First-principles data

crystal; space group; system; method; remark; electron work function [eV]; expt.
Ni3Al; Pmmn, no. 59; (001) surface plane, 8.6 Å thick film; DFT-r2SCAN; -; 4.88; -
RhGe4; P3_121, no. 152; (10-10) surface plane, 3.6 Å thick film; DFT-PBEsol; -; 4.64; -
VNiGa; P6_3/mmc, no. 194; (11-20) surface plane, 8.2 Å thick film; DFT-PBEsol; -; 4.98; -
Nb2NiGe2; C2/m, no. 12; (100) surface plane, 8.6 Å thick film; DFT-HSE06; -; 4.28; -
beta-TiCu4; -; (100) surface plane, 4.5 Å thick film; DFT-PBEsol; -; 4.72; -
Se; Pm-3m, no. 221; (111) surface plane, 12.9 Å thick film; DFT-r2SCAN; -; 5.21; Se (gray, P3121): work function = 5.9 eV (listed as electronic, not thermal, work function)
AuAg; P-6m2, no. 187; (11-20) surface plane, 5.7 Å thick film; DFT-PBEsol; -; 4.67; -
Rh3Sn4; R-3m, no. 166; (10-11) surface plane, 10.5 Å thick film; DFT-HSE06; -; 4.26; -
ZrCo4Ge6; I-42m; (001) surface, 8.5 Å film; DFT (LDA); -; 4.96; -
SrAg5In; I-4m2, no. 119; (100) surface plane, 10.8 Å thick film; r2SCAN+D4; -; 3.99; -
Ir8Pd; I4/mmm, no. 139; (110) surface plane, 11.5 Å thick film; MS1; -; 5.67; -
PtPdTe2Se2; Pc, no. 7; (010) surface plane, 13.0 Å thick film; optPBE-vdW; -; 4.64; -
Hf5VRu4; P4/mmm, no. 123; (110) surface plane, 6.8 Å thick film; DFT-PBEsol; doubtful; 4.42; -
Pt5Cu6Zn; Immm, no. 71; (001) surface plane, 17.1 Å thick film; r2SCAN+D3(BJ)+SOC; -; 5.17; -
Cu3V2O8; -; film, in (001) orientation,, ≈12 Å thick, O → S substitution at the outermost O sites; DFT-r2SCAN; doubtful; 5.95; -
HfGe2BiO8; I-4m2, no. 119; (100) surface plane, 10.2 Å thick film; DFT (LDA); -; 7.03; -